Computed values

Formula & System & Theory & Remark & Transition level above valence band of 4H-SiC (+2/0) [eV] \\
\hline
N on C's site with added H near the interface of nitrided SiO2 on the polar faces of 4H-SiC & depth 1.4 Å into 4H-SiC measured from interface 1, the (0001) Si face of 4H-SiC facing nitrided SiO₂ & TASK & one site in one model; its depth differs with its charge; the same calculation in HSE06 missed its lab check & 1.79 \\